DFT results

CdGeCS in Pmm2, no. 25 by PBEsol -> heat of formation 0.28 eV per atom
Tl2CrMnCl6 (thallium chromium manganese chloride) in P4/mmm, no. 123 by PBE -> heat of formation -1.04 eV per atom
YScAlN3 (yttrium scandium aluminum nitride) in Imm2, no. 44 by PBE -> heat of formation -1.48 eV per atom
Nb4GeC3 in P-43m by r²SCAN -> heat of formation 0.03 eV per atom
Fe-Co-Pt compound Fe2CoPt2 in I4mm, no. 107 by PBEsol -> heat of formation -0.11 eV per atom
Ba2TiPbO6 in P4/mmm by WC -> heat of formation -2.56 eV per atom
TaTi3C4 (tantalum titanium carbide) in P-43m, no. 215 by PET-OMat-S (machine-learned potential) -> heat of formation -0.22 eV per atom
Ga2B2N3P in Pmm2, no. 25 by rVV10 -> heat of formation -0.04 eV per atom
Sn2Ge3Si3 in R3m by PET-OMAD-S (machine-learned potential) -> heat of formation 0.09 eV per atom
SnWS4 (tin tungsten sulfide) in P-6m2, no. 187 by PBE+D3(BJ) -> heat of formation -0.48 eV per atom
Na2Ba6BiSbO12 in R-3, no. 148 by MACE-MPA-0+D3(BJ) (machine-learned potential) -> heat of formation -2.42 eV per atom
MgZrO3 (magnesium zirconium oxide) in I4/mcm, no. 140 by LDA -> heat of formation -3.28 eV per atom
Ge2Ga2Te5 in P-3m1, no. 164 by LDA -> heat of formation -0.14 eV per atom
Sr4GeBr4 in P-43m, no. 215 by PBE -> heat of formation -1.60 eV per atom
TiSiC2 in P-4m2, no. 115 by PBE -> heat of formation -0.07 eV per atom
ordered Mg0.75Zn0.25F2 in Immm, no. 71 by PBE -> heat of formation -3.27 eV per atom
ZnGaPS in R3m by LDA -> heat of formation -0.63 eV per atom
Na4SnO4 (sodium tin oxide) in P-1, no. 2 by PBE -> heat of formation -1.57 eV per atom
Ga4Al2N3P3 in Cm by PBEsol -> heat of formation -0.47 eV per atom
TiSSe in R3m, no. 160 by PBE (remark: doubtful: it includes the strain energy of another functional's geometry) -> heat of formation -1.12 eV per atom
Y4Co2NiAl16 in P4/mmm by PBE -> heat of formation -0.49 eV per atom
HfC (hafnium carbide) in P-6m2, no. 187 by PBEsol -> heat of formation -0.25 eV per atom; vs expt.: HfC (cubic face-centered, Fm-3m): formation enthalpy = -55 kcal/mol
Ba2GaPO6 in Pmm2, no. 25 by r²SCAN (remark: doubtful: it includes the strain energy of another functional's geometry) -> heat of formation -2.51 eV per atom
ordered Co2Ge0.5Si0.5 in P-6m2, no. 187 by PBEsol (remark: doubtful: it includes the strain energy of another functional's geometry) -> heat of formation -0.27 eV per atom
Au-Ga-Bi compound Au3Ga3Bi2 in Pmm2, no. 25 by PBE -> heat of formation -0.03 eV per atom
Re3B in Cmcm by r²SCAN -> heat of formation -0.21 eV per atom
ZrTi2NiSi4 (zirconium titanium nickel silicide) in Pmm2, no. 25 by PET-OMat-S (machine-learned potential) -> heat of formation -0.46 eV per atom
Ba3HfZrSnO9 in Amm2 by PBE -> heat of formation -2.93 eV per atom
GaVCGe in R3m, no. 160 by revPBE (remark: doubtful: it includes the strain energy of another functional's geometry) -> heat of formation 0.56 eV per atom
Ba2CuCo2O5 (barium copper cobalt oxide) in Immm, no. 71 by PBE+U -> heat of formation -1.87 eV per atom
Rb3NbS4 in I-42m by PBEsol -> heat of formation -1.18 eV per atom
SnGe in P63mc by PBEsol -> heat of formation 0.07 eV per atom